tetragonal Fe3Co2Ni (P4/mmm) | DFT (r2SCAN) (remark: doubtful: it includes the strain energy of another functional's geometry) | heat of formation -0.14 eV atom⁻¹
HfSnS2Se2 (P2/m) | r2SCAN+rVV10 (remark: doubtful: it includes the strain energy of another functional's geometry) | heat of formation -1.08 eV atom⁻¹
monoclinic InAlSSe (Pm) | PBE+rVV10L (remark: doubtful: it includes the strain energy of another functional's geometry) | heat of formation -0.62 eV atom⁻¹
SnGeSb4Te2Se6, freestanding sheet | DFT (PBEsol) | heat of formation -0.21 eV atom⁻¹
monoclinic HfZrSSe3 (Pm), freestanding sheet, 1 layer | SevenNet-l3i5+D3(BJ) (machine-learned potential) | heat of formation -1.31 eV atom⁻¹
cubic ordered Zn0.75Cd0.25O (P-43m) | PBEsol+D3(BJ) (remark: doubtful: it includes the strain energy of another functional's geometry) | heat of formation -1.28 eV atom⁻¹
orthorhombic SnHf3O8 (Immm) | DFT (PBE) | heat of formation -2.96 eV atom⁻¹
rhombohedral In2PBi (R3m) | PET-MAD-S 1.6 (machine-learned potential) | heat of formation -0.14 eV atom⁻¹
B20 chromium monosilicide | DFT (r2SCAN) | heat of formation -0.12 eV atom⁻¹; vs measured: formation enthalpy -60.41 kJ/mol (298.15 K)
CaZrTe3 (Pnma) | DFT (r2SCAN) (remark: doubtful: it includes the strain energy of another functional's geometry) | heat of formation -1.30 eV atom⁻¹
trigonal CoNi3Ag4Cu8 (P3m1) | PET-OMat-S (machine-learned potential) | heat of formation 0.17 eV atom⁻¹
rhombohedral Co3Ge2S2 (R-3m) | DFT (PBEsol) | heat of formation -0.36 eV atom⁻¹
tetragonal InGa4As4P (I-4) | DFT (PBE) (remark: doubtful: it includes the strain energy of another functional's geometry) | heat of formation -0.32 eV atom⁻¹
BiSb3Te3Se3, freestanding sheet | DFT (LDA) (remark: doubtful: it includes the strain energy of another functional's geometry) | heat of formation -0.14 eV atom⁻¹
GeSn2SiO8 (P2/m) | DFT (r2SCAN) | heat of formation -2.01 eV atom⁻¹
ScSb3Te6, freestanding sheet | PET-OMAD-S (machine-learned potential) | heat of formation -0.37 eV atom⁻¹
tetragonal NbS2 (niobium disulfide) (P42/mnm) | DFT (PBEsol) | heat of formation -0.97 eV atom⁻¹; vs measured: NbS2 (phase not stated): formation enthalpy -356 kJ/mol, or -1.23 eV/atom (298.15 K)
zircon-type scandium phosphate | DFT (PBEsol) | heat of formation -3.01 eV atom⁻¹
monoclinic Sb6SSe4Te4 (Cm), freestanding sheet, 1 layer | PET-MAD-S 1.6+D3(BJ) (machine-learned potential) | heat of formation -0.17 eV atom⁻¹
monoclinic ordered Hg0.125Zn0.875Se (Pm) | PBE+D3(BJ) (remark: doubtful: it includes the strain energy of another functional's geometry) | heat of formation -0.58 eV atom⁻¹
In2AlAs2Sb (Imm2) | PBE+D3 (remark: doubtful: it includes the strain energy of another functional's geometry) | heat of formation -0.24 eV atom⁻¹
monoclinic ordered Ga0.6Al0.4P (Cm) | DFT (PBE) | heat of formation -0.53 eV atom⁻¹
Be9Mg2Ga (P-62m) | DFT (PBE) (remark: doubtful: it includes the strain energy of another functional's geometry) | heat of formation 0.36 eV atom⁻¹
CoCrS2Br2 (Pmm2) | DFT (LDA) (remark: doubtful: it includes the strain energy of another functional's geometry) | heat of formation -0.76 eV atom⁻¹